| Crystal | Symmetry | Functional | Result | experimental value |
|---|---|---|---|---|
| CsK3S2 | Fmmm | HSE06 | calculated band gap 2.98 eV | - |
| LaScPd2InGa | P2_1/m | GGA-PBEsol | formation energy -0.79 eV per atom | - |
| NbSe2 | C2/m | r2SCAN+D3(BJ) | calculated band gap 0.00 eV | NbSe2 (P63/mmc): band gap 0 eV (a metal, no gap) |
| Pb2La2ZnW2O12 | R-3 | MACE-MPA-0+D3(BJ) (machine-learned potential) | volume 13.4 Å³ per atom | - |